With HSE06, we obtain for the (110) surface plane of tetragonal Rh5CoAl4 (P4/mmm) (film thickness 6.3 Å) a workfunction of 4.7 eV. With PBEsol, we obtain for the (010) surface plane of orthorhombic La3Pt2NiZnSn2 (Amm2) (film thickness 6.5 Å) a N(E) within ~0.2 eV of E_F of 0.739 states/eV per atom. Calculations on orthorhombic SrAuP (Cmc21) with HSE06 yield a theoretical smallest direct gap of 0.730 eV. With vdW-DF3-opt1, we obtain for triclinic Ca3Zr3Te3S2O16 (P1) (widely separated impurity pair) (remark: doubtful: it includes the strain energy of another functional's geometry) a binding energy E_b of the defect pair (negative for attraction) of -0.014 eV.